According to MEAM (force field), hcp Co ((0001) in-plane biaxial strain of -4.5%, no out-of-plane cell relaxation) has a lowest optical phonon at the zone centre (negative if imaginary) of 160.9 cm⁻¹.